The band of the O-H stretch of OH bonded to Si (one mode per cell) at the reacting site before the step O-SiMe3* + WF6 → O-WF5* + SiMe3F (earlier: SiMe3(NMe2) binds at O-H and loses NMe2 as HNMe2) on (101)-oriented alpha-cristobalite SiO₂ with 4.9 Q3 Si-OH surface sites per nm² (1.6 nm² per periodic cell) was studied in DFT (PBEsol) (remark: not checked against measurements; rough, from few k-points), where its in-plane IR intensity per cell (x + y) equals 240 km/mol.